Calculated properties

* LiCa3RuO6 (R-3c), (11-20) surface: the study of adsorption in HSE06 (starting from r2SCAN's structures) adsorption energy of H by HSE06 -1.20 eV
* Bi₂GeO₅ (Cmc2₁, #36), (310) slab, slab: large: the study of adsorption in HSE06 (starting from r2SCAN's structures) adsorption energy of H by HSE06 -0.46 eV
* lanthanum tin telluride La₆SnTe₇ (P2₁, #4), (100) slab: the study of adsorption in HSE06 (starting from r2SCAN+rVV10's structures) (remark: at this coverage) adsorption energy of H by HSE06 -0.28 eV
* Ag2Al2Te3Se (C2), (101) surface: the study of adsorption in HSE06 (starting from r2SCAN+rVV10's structures) (remark: at this coverage) adsorption energy of H by HSE06 0.28 eV
* Hf₂SnN MAX phase (P6₃/mmc, #194), (0001) slab: the study of adsorption in HSE06 (starting from r2SCAN's structures) adsorption energy of H by HSE06 -1.45 eV, adsorption energy of N by HSE06 -3.07 eV, adsorption energy of H less that of N by HSE06 1.62 eV
* Ni3CuZn4 (I4/mmm), (101) surface, slab: large: the study of adsorption in HSE06 (starting from r2SCAN's structures) adsorption energy of H by HSE06 -0.70 eV, adsorption energy of CH3 by HSE06 0.69 eV, adsorption energy of H less that of CH3 by HSE06 -1.39 eV
* nickel indium germanide Ni₃In₂Ge (P6/mmm, #191), (0001) slab: the study of adsorption in HSE06 (starting from r2SCAN's structures) adsorption energy of H by HSE06 -0.79 eV, adsorption energy of S by HSE06 -1.31 eV, adsorption energy of H less that of S by HSE06 0.52 eV
* titanium aluminum nitride Ti₂Al₂N (P3̄m1, #164), (0001) slab: the study of adsorption in HSE06 (starting from r2SCAN's structures) adsorption energy of H by HSE06 -0.08 eV, adsorption energy of N by HSE06 -1.89 eV, adsorption energy of H less that of N by HSE06 1.81 eV
* potassium palladium carbide K₂PdC₂ (P3̄m1, #164), (101̄0) slab, slab: large: the study of adsorption in HSE06 (starting from r2SCAN's structures) adsorption energy of H by HSE06 0.68 eV
* Pt8Ge5As3S8 (P1), (001) surface: the study of adsorption in HSE06 (starting from r2SCAN's structures) (remark: on one of two sides that nearly tie) adsorption energy of H by HSE06 -0.32 eV, adsorption energy of S by HSE06 0.89 eV, adsorption energy of H less that of S by HSE06 -1.21 eV
* molybdenum rhenium arsenide MoRe₂As₇ (I4/mmm, #139), (112) slab: the study of adsorption in HSE06 (starting from r2SCAN+rVV10's structures) adsorption energy of H by HSE06 -0.37 eV
* intermetallic Zr₃In (Pmma, #51), (001) slab: the study of adsorption in HSE06 (starting from r2SCAN's structures) adsorption energy of H by HSE06 -0.28 eV